Calculated properties

At the r²SCAN level, an O atom (bonded to 1 In, 1 Ga and 1 Zn; 3.05 Å from the defect) at interstitial H (charge -1; as H on metal; nearest metals Ga at 1.6 Å, Zn at 2.0 Å, Ga at 2.6 Å, Zn at 3.1 Å and In at 3.2 Å) in amorphous InGaZnO4 of low density (5.53 g/cm³) (remark: not checked against measurements; a learned potential made the glass; usually not the lowest form at this charge; without the cell's charged background, about 0.2 eV higher per unit of positive charge; with the core hole its sign may differ) shows an initial-state O 1s binding-energy shift (relative to its element's mean in the defect-free film) of -0.52 eV and an initial-state O 1s binding-energy shift (relative to the same atom without the defect) of -0.08 eV.
At the r²SCAN level, an O atom (bonded to 4 Zn; 3.92 Å from the defect) at interstitial H (charge -1; as a hydroxyl; nearest metals Zn at 2.2 Å, Zn at 2.3 Å, Zn at 2.4 Å, Zn at 2.6 Å and In at 2.8 Å) in amorphous In-Zn-O with In:Zn = 1:3 (remark: not checked against measurements; a learned potential made the glass; it may ionize in a larger cell; metals trap two of the electrons, and in HSE06 such forms are almost never as stable as charge +1; without the cell's charged background, about 0.2 eV higher per unit of positive charge; with the core hole its sign may differ) shows an initial-state O 1s binding-energy shift (relative to its element's mean in the defect-free film) of -0.13 eV and an initial-state O 1s binding-energy shift (relative to the same atom without the defect) of -0.10 eV.
According to r²SCAN, an O atom (bonded to 3 In and 1 Ga; 2.70 Å from the defect) at an O vacancy holding one H (charge +1; as H on metal; the missing O was bonded to 3 In; nearest metals In at 2.1 Å, In at 2.1 Å, In at 2.1 Å, Ga at 3.5 Å and In at 3.8 Å) in amorphous mixed oxide of indium, gallium and zinc in the atomic proportions 3:1:1 (remark: not checked against measurements; a learned potential made the glass; without the cell's charged background, about 0.2 eV higher per unit of positive charge; with the core hole its sign may differ) has an initial-state O 1s binding-energy shift (relative to its element's mean in the defect-free film) of 0.41 eV and an initial-state O 1s binding-energy shift (relative to the same atom without the defect) of 0.17 eV.